Computed values

When PH3 adsorbed on the α-cristobalite SiO2 (101) surface with 2.4 OSiMe3 nm⁻² and 2.4 OH nm⁻² (coverage 0.61 per nm², intact) is calculated with r2SCAN+rVV10 (remark: one of several forms of this termination), the d_min(P_ads···H_surf), nonbonded is 2.50 Å and the largest P-H bond length change upon adsorption is -0.006 Å. We ran r2SCAN+rVV10 on PCl3 adsorbed on Si(100)-(2×1), with one H on each dimer atom (coverage 0.85 per nm², intact) (remark: at best metastable, as a reacted form is lower in r2SCAN+rVV10) and found that its d_min(P_ads···H_surf), nonbonded is 2.75 Å and its largest P-Cl bond length change upon adsorption is 0.006 Å.